Simulation summary

| Formula | Symmetry | Functional | V/N [Å^3/atom] |
|---|---|---|---|
| C7H15NaO7Te | P21 | r²SCAN+rVV10 | 9 |
| TlSrTeI | R3m | r²SCAN+rVV10 | 40 |
| ZrRh2Zn | P4/mmm | r2SCAN meta-GGA | 15 |
| Hf4AlAsN2 | P-6m2 | r2SCAN meta-GGA | 15 |